Zn₁₂Ge₅O₂₁(SO₃) (P1, triclinic), (001) slab
functional: DFT-r2SCAN
surface energy: 1.0 J/m²

Ta₃V₇Si₆ (P6̄2m, hexagonal), (213̄0) slab
functional: DFT-r2SCAN
surface energy: 2.7 J/m²

Sn15SiS32 (R-3m), (01-12) surface
functional: DFT-r2SCAN
surface energy: 0.4 J/m²

Sc₂GeO₅ (C2/c, monoclinic), (110) slab
functional: DFT-r2SCAN
surface energy: 1.1 J/m²

NiSO4 (Cmcm), (221) surface
functional: DFT-r2SCAN
surface energy: 0.8 J/m²

Y₅Sb₃ (P6₃/mcm, hexagonal), (0001) slab
functional: DFT-PBEsol
surface energy: 1.1 J/m²

ScNbB₃ (Cmcm, orthorhombic), (130) slab
functional: DFT-r2SCAN
surface energy: 3.2 J/m²

Ta4AlGe (I422), (332) surface
functional: DFT-r2SCAN
surface energy: 2.5 J/m²

LuNiBC (P4/nmm), (112) surface, no spin
functional: DFT-r2SCAN
surface energy: 2.2 J/m²

Sb5Se5S2 (P1), (001) surface
functional: DFT-r2SCAN
surface energy: 0.1 J/m²

V3Te4 (C2/m), (20-1) surface
functional: DFT-r2SCAN
surface energy: 0.3 J/m²

Mn₅Co₆Al (Cmmm, orthorhombic), (132) slab
functional: DFT-r2SCAN
surface energy: 2.4 J/m²

ZnBe₃Se₄ (I4̄2m, tetragonal), (110) slab
functional: DFT-r2SCAN
surface energy: 0.5 J/m²

Pb15TiO17 (Pmm2), (010) surface
functional: DFT-r2SCAN
surface energy: 0.5 J/m²

Sr₃Mg₄Ge₄ (Immm, orthorhombic), (121) slab
functional: DFT-r2SCAN
surface energy: 0.8 J/m²

CaAg2Bi2 (P4/nmm), (001) surface
functional: DFT-r2SCAN
surface energy: 0.4 J/m²